DFT results

| Compound | Space group | System | observed | Theory | Remark | Result |
|---|---|---|---|---|---|---|
| ZnBe3Se4 | P63mc, #186 | temperature: 300 | - | r2SCAN meta-GGA | - | r2SCAN Boltzmann-transport lattice thermal conductivity κl along the best-conducting direction at 300 K 24.31 W m-1 K-1; Tr(κL)/3 of the isotopically pure material at 300 K (BTE, r2SCAN functional) 25.18 W m-1 K-1; 4ph scattering rate Γ_4ph normalised by the total rate for heat-carrying modes at 300 K (BTE with r2SCAN force constants) 5.4 %; cutoff MFP giving half of the total lattice thermal conductivity at 300 K by the BTE with the r2SCAN meta-GGA 183.3 nm; BTE-calculated LTC along the a axis at 300 K using r2SCAN 21.53 W m-1 K-1; κph(300 K) parallel to b from the Peierls–Boltzmann equation at the r²SCAN level 21.53 W m-1 K-1 |
| marcasite-type RuSb2 | Pnnm, #58 | - | - | r2SCAN meta-GGA | - | r2SCAN Boltzmann-transport lattice thermal conductivity κl along the best-conducting direction at 300 K 24.55 W m-1 K-1 |
| YGeTaO6 | P312, #149 | temperature: 300 | - | r2SCAN meta-GGA | - | r2SCAN Boltzmann-transport lattice thermal conductivity κl along the best-conducting direction at 300 K 8.01 W m-1 K-1; Tr(κL)/3 of the isotopically pure material at 300 K (BTE, r2SCAN functional) 7.32 W m-1 K-1; 4ph scattering rate Γ_4ph normalised by the total rate for heat-carrying modes at 300 K (BTE with r2SCAN force constants) 3.7 %; cutoff MFP giving half of the total lattice thermal conductivity at 300 K by the BTE with the r2SCAN meta-GGA 48.4 nm; BTE-calculated LTC along the a axis at 300 K using r2SCAN 8.01 W m-1 K-1; κph(300 K) parallel to b from the Peierls–Boltzmann equation at the r²SCAN level 8.01 W m-1 K-1 |
| CsMoBr4 | P21/c, #14 | temperature: 300 | - | r2SCAN meta-GGA | without scattering by spins | r2SCAN Boltzmann-transport lattice thermal conductivity κl along the best-conducting direction at 300 K 0.35 W m-1 K-1; Tr(κL)/3 of the isotopically pure material at 300 K (BTE, r2SCAN functional) 0.24 W m-1 K-1; BTE-calculated LTC along the a axis at 300 K using r2SCAN 0.18 W m-1 K-1; κph(300 K) parallel to b from the Peierls–Boltzmann equation at the r²SCAN level 0.35 W m-1 K-1; κL,c(300 K) from DFT (r2SCAN) + phonon BTE 0.16 W m-1 K-1 |
| half-Heusler LiAlGe | - | temperature: 300 | - | r2SCAN meta-GGA | - | r2SCAN Boltzmann-transport lattice thermal conductivity κl along the best-conducting direction at 300 K 18.78 W m-1 K-1; Tr(κL)/3 of the isotopically pure material at 300 K (BTE, r2SCAN functional) 19.80 W m-1 K-1; 4ph scattering rate Γ_4ph normalised by the total rate for heat-carrying modes at 300 K (BTE with r2SCAN force constants) 4.5 %; cutoff MFP giving half of the total lattice thermal conductivity at 300 K by the BTE with the r2SCAN meta-GGA 157.3 nm; BTE-calculated LTC along the a axis at 300 K using r2SCAN 18.78 W m-1 K-1; κph(300 K) parallel to b from the Peierls–Boltzmann equation at the r²SCAN level 18.78 W m-1 K-1 |
| ZnBe2Se3 | P3m1 | temperature: 300, grain: 20 | - | r2SCAN+rVV10 | - | r2SCAN Boltzmann-transport lattice thermal conductivity κl along the best-conducting direction at 300 K 28.70 W m-1 K-1; Tr(κL)/3 of the isotopically pure material at 300 K (BTE, r2SCAN functional) 28.19 W m-1 K-1; 4ph scattering rate Γ_4ph normalised by the total rate for heat-carrying modes at 300 K (BTE with r2SCAN force constants) 8.6 %; cutoff MFP giving half of the total lattice thermal conductivity at 300 K by the BTE with the r2SCAN meta-GGA 99.3 nm; BTE-calculated LTC along the a axis at 300 K using r2SCAN 28.70 W m-1 K-1; κph(300 K) parallel to b from the Peierls–Boltzmann equation at the r²SCAN level 28.70 W m-1 K-1 |
| LaSiAsPH | Pca21, #29 | temperature: 300 | - | r2SCAN meta-GGA | - | r2SCAN Boltzmann-transport lattice thermal conductivity κl along the best-conducting direction at 300 K 10.11 W m-1 K-1; Tr(κL)/3 of the isotopically pure material at 300 K (BTE, r2SCAN functional) 7.28 W m-1 K-1; 4ph scattering rate Γ_4ph normalised by the total rate for heat-carrying modes at 300 K (BTE with r2SCAN force constants) 6.7 %; cutoff MFP giving half of the total lattice thermal conductivity at 300 K by the BTE with the r2SCAN meta-GGA 38.7 nm; BTE-calculated LTC along the a axis at 300 K using r2SCAN 7.12 W m-1 K-1; κph(300 K) parallel to b from the Peierls–Boltzmann equation at the r²SCAN level 4.38 W m-1 K-1 |
| RbNdTe2 | R-3m | temperature: 300 | - | r2SCAN+rVV10 | - | r2SCAN Boltzmann-transport lattice thermal conductivity κl along the best-conducting direction at 300 K 2.89 W m-1 K-1; Tr(κL)/3 of the isotopically pure material at 300 K (BTE, r2SCAN functional) 2.61 W m-1 K-1; r2SCAN+rVV10 four-phonon scattering fraction for heat-carrying modes at 300 K 12 %; cutoff MFP giving half of the total lattice thermal conductivity at 300 K by the BTE with the r2SCAN meta-GGA 16.1 nm; BTE-calculated LTC along the a axis at 300 K using r2SCAN 2.89 W m-1 K-1; κph(300 K) parallel to b from the Peierls–Boltzmann equation at the r²SCAN level 2.89 W m-1 K-1 |
| Cu3NiPd2O6 | I4122, #98 | temperature: 300 | - | r2SCAN meta-GGA | without scattering by spins | r2SCAN Boltzmann-transport lattice thermal conductivity κl along the best-conducting direction at 300 K 47.66 W m-1 K-1; Tr(κL)/3 of the isotopically pure material at 300 K (BTE, r2SCAN functional) 46.37 W m-1 K-1; BTE-calculated LTC along the a axis at 300 K using r2SCAN 47.66 W m-1 K-1; κph(300 K) parallel to b from the Peierls–Boltzmann equation at the r²SCAN level 47.66 W m-1 K-1; κL,c(300 K) from DFT (r2SCAN) + phonon BTE 37.35 W m-1 K-1 |
| LiTaOsSi | F-43m | temperature: 300 | - | r2SCAN meta-GGA | - | r2SCAN Boltzmann-transport lattice thermal conductivity κl along the best-conducting direction at 300 K 27.36 W m-1 K-1; Tr(κL)/3 of the isotopically pure material at 300 K (BTE, r2SCAN functional) 27.71 W m-1 K-1; 4ph scattering rate Γ_4ph normalised by the total rate for heat-carrying modes at 300 K (BTE with r2SCAN force constants) 3.3 %; cutoff MFP giving half of the total lattice thermal conductivity at 300 K by the BTE with the r2SCAN meta-GGA 86.0 nm; BTE-calculated LTC along the a axis at 300 K using r2SCAN 27.36 W m-1 K-1; κph(300 K) parallel to b from the Peierls–Boltzmann equation at the r²SCAN level 27.36 W m-1 K-1 |
| periclase (MgO) | - | temperature: 300, grain: 20 | thermal conductivity = 37.7 W/(m K) (cubic, 311 K) | r2SCAN meta-GGA | - | r2SCAN Boltzmann-transport lattice thermal conductivity κl along the best-conducting direction at 300 K 58.26 W m-1 K-1; Tr(κL)/3 of the isotopically pure material at 300 K (BTE, r2SCAN functional) 66.48 W m-1 K-1; 4ph scattering rate Γ_4ph normalised by the total rate for heat-carrying modes at 300 K (BTE with r2SCAN force constants) 10.1 %; cutoff MFP giving half of the total lattice thermal conductivity at 300 K by the BTE with the r2SCAN meta-GGA 43.5 nm; BTE-calculated LTC along the a axis at 300 K using r2SCAN 58.26 W m-1 K-1; κph(300 K) parallel to b from the Peierls–Boltzmann equation at the r²SCAN level 58.26 W m-1 K-1 |
| YSAG (Y3Sc2Al3O12) | - | temperature: 300 | thermal conductivity = 8.5 W/(m K) (garnet, 298 K, undoped) | r2SCAN meta-GGA | - | r2SCAN Boltzmann-transport lattice thermal conductivity κl along the best-conducting direction at 300 K 5.99 W m-1 K-1; 4ph scattering rate Γ_4ph normalised by the total rate for heat-carrying modes at 300 K (BTE with r2SCAN force constants) 3.7 %; cutoff MFP giving half of the total lattice thermal conductivity at 300 K by the BTE with the r2SCAN meta-GGA 85.5 nm; BTE-calculated LTC along the a axis at 300 K using r2SCAN 5.99 W m-1 K-1; κph(300 K) parallel to b from the Peierls–Boltzmann equation at the r²SCAN level 5.99 W m-1 K-1; κL,c(300 K) from DFT (r2SCAN) + phonon BTE 5.99 W m-1 K-1 |